Simulation summary

At the HSE06+D3(BJ) level, As2OS2 [P1] shows a hole mass (harmonic mean over directions) of 0.436 m_e, a shear modulus (Hill average) of 15.63 GPa, a Young's modulus (Hill average) of 37.52 GPa and a Poisson's ratio (Hill average) of 0.201.
According to WC, Zn2TiPbO6 [R3] has a hole mass (harmonic mean over directions) of 2.048 m_e, a shear modulus (Hill average) of 63.15 GPa, a Young's modulus (Hill average) of 169.2 GPa, an elastic constant C11 of 289.0 GPa and an elastic constant C12 of 152.9 GPa.
At the LDA level, Tl2InH3F6 [C2/m] shows a hole mass (harmonic mean over directions) of 2.295 m_e.
At the vdW-DF3-opt1 level, ScClIBr [C2] shows a hole mass (harmonic mean over directions) of 0.967 m_e and a highest zone-centre vibration of the computed cell of 312.9 cm⁻¹.
According to mTASK, InAl2As2Bi [P3m1] has a hole mass (harmonic mean over directions) of 0.170 m_e.
According to LDA, CsBrF2 [P63/mmc] has a hole mass (harmonic mean over directions) of 2.668 m_e, an elastic constant C11 of 28.05 GPa, an elastic constant C12 of 19.24 GPa, an elastic constant C13 of 14.86 GPa and an elastic constant C33 of 13.75 GPa.
According to PBEsol, ordered Ba0.5Ca0.5AgTeF [P4mm] has a hole mass (harmonic mean over directions) of 0.415 m_e, a shear modulus (Hill average) of 20.75 GPa, a Young's modulus (Hill average) of 55.15 GPa, an elastic constant C11 of 92.95 GPa and an elastic constant C12 of 34.98 GPa.
According to r2SCAN+SOC, InAl2As2Sb [Cm] has a hole mass (harmonic mean over directions) of 0.161 m_e.
According to PBEsol, YAgSeS [Cm] has a hole mass (harmonic mean over directions) of 0.421 m_e, a shear modulus (Hill average) of 21.04 GPa, a Young's modulus (Hill average) of 55.68 GPa, a highest zone-centre vibration of the computed cell of 279.6 cm⁻¹, an energy of mixing from YAgS2 and YAgSe2 in the C2/m structure of 8.473 meV/atom and a Poisson's ratio (Hill average) of 0.323.
According to r2SCAN+D3(BJ), CsRbLi2SnSe4 [P2] has a hole mass (harmonic mean over directions) of 1.204 m_e.
According to PBEsol, Tl2Ga3P3S3 [Pm] has a hole mass (harmonic mean over directions) of 0.796 m_e, a shear modulus (Hill average) of 18.47 GPa, a Young's modulus (Hill average) of 48.61 GPa, a Poisson's ratio (Hill average) of 0.316 and a longitudinal speed of sound in a polycrystal of 3.624 km/s.
At the optB88-vdW level, Cu2GaBSe4 [I-4] shows a hole mass (harmonic mean over directions) of 0.393 m_e.